Simulation summary

HSE06 hybrid DFT run on CaAl2O4 in P21/m, monoclinic, chromium at the aluminum position (site 2 of 2), 1 out of 8 finished: a = 5.572 Å, b = 3.788 Å, lattice parameter c = 7.061 Å, ⟨d⟩ from the doped site to its 6 NNs = 1.952 Å, ΔV_atom/V_atom = 1.240 %
r2SCAN meta-GGA run on Na2LiAu3 in P63/mmc, hexagonal, silver at the sodium position, 1 out of 12 finished: a = 5.540 Å, lattice parameter c = 8.594 Å, ⟨d⟩ from the doped site to its 16 NNs = 3.195 Å, ΔV_atom/V_atom = -1.012 %
r2SCAN meta-GGA run on Ni3Ti-type TiPt3, cadmium at the platinum position (site 2 of 2), 8.33% Cd doping finished: a = 5.570 Å, lattice parameter c = 9.155 Å, ⟨d⟩ from the doped site to its 12 NNs = 2.808 Å, ΔV_atom/V_atom = 1.634 %
r2SCAN meta-GGA run on Ru7Ir3 in P-6m2, hexagonal, iron at the ruthenium position (site 4 of 4), 14.3% Fe doping finished: a = 2.707 Å, lattice parameter c = 21.48 Å, ⟨d⟩ from the doped site to its 12 NNs = 2.672 Å, ΔV_atom/V_atom = -0.661 %